DFT results

DFT-PBEsol run on BaBe2As2 [I4/mmm] finished: softest optical mode frequency at q = 0 (negative if unstable) = 84.95 cm-1
DFT-PBEsol run on CaLa2AlO [P4/mmm] finished: incompressibility = 67 GPa
DFT-PBEsol run on K3TaO8 [I-42m] finished: softest optical mode frequency at q = 0 (negative if unstable) = 28.05 cm-1
r²SCAN+D3(BJ) run on Ga2Se2S [Cm], -3% biaxial strain in the (100) plane finished: V/N = 21.3 Å³ per atom